At the mTASK level, a sheet of Tl2ZrBr6 [R-3] (1 layer) shows an electron affinity χ of 3.25 eV. According to rVV10, a 2D form of CaI2 (calcium diiodide) [R-3m] (4 ML) has an electron affinity χ of 3.20 eV. At the PBEsol level, the (0 1 0) CuAlSTe surface [Cc] (slab thickness = 11.9 Å) shows an electron affinity χ of 4.37 eV. At the HSE06 level, the (1 0 0) Cs2GeF2Cl4 surface [I4/mmm] (slab thickness = 10.5 Å) shows an electron affinity χ of 2.97 eV. At the PBEsol level, the (11-20) LuTlPo2 surface [R-3m] (slab thickness = 4.4 Å) shows an electron affinity χ of 3.56 eV. At the LDA+SOC level, the (1 0 0) ordered GaP0.6As0.4 surface [Imm2] (slab thickness = 5.9 Å) shows an electron affinity χ of 5.13 eV. At the r²SCAN level, the (001) surface of SrPo [Fm-3m] (10.1 Å film) shows an electron affinity χ of 2.34 eV. At the LDA level, the (001) surface of GaAlP2 [P21/m] (6.4 Å film) shows an electron affinity χ of 3.64 eV. According to PBEsol+D3, the (1 0 0) CdIn2GeAs4 surface [I-42m] (slab thickness = 9.0 Å) has an electron affinity χ of 4.33 eV. At the r²SCAN level, the (0 1 0) K5AuCl4 surface [C2/m] (slab thickness = 8.9 Å) shows an electron affinity χ of 1.18 eV. At the r²SCAN level, the (001) surface of Y2SnTe4 [C2/m] (13.5 Å film) shows an electron affinity χ of 4.41 eV. At the r2SCAN+D3(BJ) level, the (010) surface of CdSnZnO3 [P21/m] (8.8 Å film) shows an electron affinity χ of 4.06 eV.